First-principles data

## orthorhombic PbSnGe4Si10 (Amm2), -0.75% isotropic strain within the (010) plane
r²SCAN results
longest distance from Pb to its first shell of neighbours: 2.608 Å
strain normal to the (010) plane: 0.361 %

## monoclinic PbZrBaO5 (C2/c), +1% isotropic strain within the (100) plane
HSE results
longest distance from Pb to its first shell of neighbours: 2.054 Å
strain normal to the (100) plane: -0.357 %

## SnGePb6 (Pmm2)
r²SCAN results
longest distance from Pb to its first shell of neighbours: 2.994 Å

## PbS (Cmcm), at 8 GPa
r²SCAN+rVV10 results
longest distance from Pb to its first shell of neighbours: 2.879 Å
change in volume: -12.44 %

## Mg2Pb3S3Se2 (Imm2), -1% biaxial strain in the (001) plane
HSE results
longest distance from Pb to its first shell of neighbours: 3.184 Å
strain normal to the (001) plane: 0.740 %

## orthorhombic PbCsBr3 (Cmcm), uniaxially strained by -1% along [100]
HSE results
longest distance from Pb to its first shell of neighbours: 3.069 Å
mean transverse strain: 0.299 %

## orthorhombic Nb6PbS16 (Amm2), 4 GPa
r²SCAN results
longest distance from Pb to its first shell of neighbours: 3.104 Å
change in volume: -6.869 %

## orthorhombic Pb3Mg2Se3S2 (Imm2), uniaxially strained by -0.75% along [100]
HSE results
longest distance from Pb to its first shell of neighbours: 3.209 Å
mean transverse strain: 0.210 %